Within HSE06, MgBe2Te3 in Cc is found to have a theoretical minimum direct energy gap of 3.10 eV.

The (131) surface of Ti3SbN in Cmcm was studied in r2SCAN, where its surface energy γ equals 1.4 J/m^2.

Within r2SCAN, HfMn6Si6 in P6/mmm is found to have a total magnetic moment per atom of 0.0 μB per atom.

La2Sc2O in P4/mmm was studied in r2SCAN+rVV10, where its theoretical density equals 5.35 g/cc, its energy above the lowest-energy combination of other phases equals 3 meV/atom, its cohesive energy equals 5.26 eV per atom and its density of states at the Fermi energy equals 0.64 per eV per atom.

Within r2SCAN, ε-Ti2N in P42/mnm is found to have an elongation of the equilibrium crystal shape of 1.07, a flatness of the equilibrium crystal shape of 1, a percentage of total facet area from the dominant form in the equilibrium morphology of 40 %, a Wulff-averaged surface energy of 2.504 J/m^2, a 5 nm particle formation energy of -1.216 eV per atom and an equilibrium crystal shape (ECS) sphericity Ψ of 0.95.

Within r2SCAN, Li2CuAlO4 in P2/m is found to have a G of 97 GPa and a Young's modulus (Y) of 239 GPa.

ThTaC2 in R-3m was studied in r2SCAN, where its G equals 146 GPa and its Young's modulus (Y) equals 358 GPa.

Within r2SCAN, Ba4Ti3O10 in Fmm2 is found to have a heat of formation of -3.4 eV per atom.

Within RPBE, the (10-10) surface plane of Nb2Fe3Ir in P63/mmc is found to have a DFT-RPBE adsorption energy E_ad of molecularly adsorbed H2 of -0.18 eV.

Within r2SCAN, HoNiIr in Imma is found to have an average volume per atom of 16 Å³ per atom.

Within r2SCAN, LiCa7Pt24O48 in Cmmm is found to have a theoretical density of 10.12 g/cc, an energy above the lowest-energy combination of other phases of -4 meV/atom, a cohesive energy of 4.81 eV per atom and a density of states at the Fermi energy of 0.07 per eV per atom.

Within r2SCAN+rVV10, the (2 1 1) surface plane of Ca4As2S in I-42d is found to have a surface energy γ of 0.9 J/m^2.